Computed values

Calculations on a free-standing (001) slab of monoclinic (P21/c) Hf0.5Zr0.5O2 with 6 cation layers (hafnium and zirconium occupying alternate planes, 1 H2O added to each face of the 27 Å² cell) with one-shot HSE06 on r2SCAN+rVV10 orbitals and geometries (remark: not checked against measurements; sensitive to the arrangement of H; the k-mesh can miss a band edge) yield an ionisation potential referenced to the higher of the two faces' vacuum levels of 7.89 eV, an ionization energy of the surface with the lower vacuum level of 7.79 eV, a higher-vacuum-level-side electron affinity of 2.28 eV, an electron affinity of the surface with the lower vacuum level of 2.18 eV and a computed electronic band gap (counting any surface states) of 5.6 eV.
Calculations on a free-standing (110) film of 8 cation layers cut from polar orthorhombic (Pca21) HfO2 (polar axis c, bare) with r2SCAN+rVV10 (remark: not checked against measurements; the k-mesh can miss a band edge) yield an ionization energy averaged over both surfaces of 5.85 eV, a χ (mean of both faces) of 1.61 eV and a computed electronic band gap (counting any surface states) of 4.2 eV.
Calculations on a free-standing (100) film of 6 cation layers cut from antipolar orthorhombic (Pbca) ZrO2 (indexed on a 10.1 × 5.3 × 5.1 Å cell, with 2 HCl taken up on each face per 27 Å² cell) with r2SCAN+rVV10 (remark: the same calculation in HSE06 missed its lab check; sensitive to the arrangement of H; the k-mesh can miss a band edge) yield a bulk-referenced ionization potential (average of the two surfaces) of 8.86 eV.